DFT results

* BeNiO₂ (P2/m): HSE06 calculated band gap 3.69 eV
* Ti₂WO₇ (P-1), spin-restricted: r2SCAN+rVV10 energy of formation -2.94 eV per atom
* Zn₂GaO₃(NO₃) (P-3): r2SCAN+rVV10 density 4.29 g/cm³, energy above competing phases 74 meV/atom, cohesive energy 4.10 eV/atom
* SrCaRu₄As₄ (Cmmm): r²SCAN volume 18.9 Å³ per atom
* RaTe3 (P-421m): r2SCAN+rVV10 volume 36.8 Å³ per atom
* C3Sb5As (P-1): r2SCAN+rVV10 density 5.78 g/cm³, energy above competing phases 19 meV/atom, cohesive energy 4.45 eV/atom, states at Fermi level 0.06 per eV per atom
* LuMnC (P42/mmc), double counting: fixed, bands: r2scan, kelvin: 600: r2SCAN+DMFT at 600 K with a fixed double counting magnetic ions' share of the states at the poorer edge of the gap by DMFT, taken as 0 if there is no gap or a wide band sets it 0.00 %
* Y4InN5 (I4/m): HSE06 calculated band gap 2.01 eV
* Bi2Sb2Se3 (R-3m): r2SCAN+D4 volume 30.1 Å³ per atom
* NiPd₅ (P-6m2), double counting: fixed, bands: pbesol, kelvin: 600: PBEsol+DMFT at 600 K with a fixed double counting, paramagnetic paramagnet's gap by DMFT 0.0 eV, mass enhancement by DMFT 1.51, electronic heat capacity coefficient γ by DMFT, per formula unit 44.0 mJ/(mol K²), paramagnet's largest lasting local moment along one axis by DMFT 0.64 μB, largest instantaneous local moment along one axis by DMFT 1.09 μB
* In₂SbTe₅ (I4/mmm): r2SCAN+rVV10 net moment 0.00 μB per atom
* CuCr3S5 (Pna21): r²SCAN volume 16.9 Å³ per atom
* Cu₅GaO₄ (P2₁/c): r²SCAN net moment 0.00 μB per atom
* ZnSeF₆ (Pnma): r2SCAN+rVV10 density 3.96 g/cm³, cohesive energy 3.28 eV/atom
* MgMnTa₂Se₆ (P3): r2SCAN+rVV10 volume 21.8 Å³ per atom
* BaTe2 (I4/mcm): r²SCAN volume 39.5 Å³ per atom
* Ge₂Sb₂Se₇ (Cmcm): r2SCAN+rVV10 density 4.89 g/cm³, cohesive energy 3.23 eV/atom
* Ba₂WS₅ (C2/m): r²SCAN density 4.59 g/cm³, energy above competing phases 142 meV/atom, cohesive energy 4.78 eV/atom
* MoOF (Pmn2₁): r2SCAN+U volume 13.0 Å³ per atom
* ordered Hg₀.₅Cd₀.₅S (P-4m2): r2SCAN+rVV10 bulk modulus 62 GPa
* AgAlO₂ (C2/m): r²SCAN energy of formation -2.02 eV per atom
* Be₂C (P6₃/mmc): r2SCANh energy of formation -0.02 eV per atom [expt.: Be2C (Fm-3m): formation enthalpy -117.15 kJ/mol (298.15 K)]
* NaFeCr₄S₈ (Cm): HSE06 calculated band gap 1.03 eV
* BeSiP₂ (I-42d): r²SCAN density 2.46 g/cm³, energy above competing phases -153 meV/atom, cohesive energy 4.26 eV/atom
* IrCuSi₂ (C2/c): PBEsol net moment 0.00 μB per atom
* Tl3ScO3 (C2/m): r²SCAN energy of formation -1.69 eV per atom
* AlTiN (P3m1): r²SCAN volume 12.2 Å³ per atom
* GeB₂Se₅ (P-1): r2SCAN+rVV10 energy of formation -0.20 eV per atom
* V₉Os₃Ir₂B₂₂ (P-6m2), (10-13) surface plane: r²SCAN surface energy 3.25 J/m²
* VZnC (P4/mmm): r²SCAN volume 11.4 Å³ per atom
* FeTa3N6 (Pcca): r²SCAN net moment 0.00 μB per atom
* Zn₂FeScO₅ (C2/m): r2SCAN+U energy of formation -2.31 eV per atom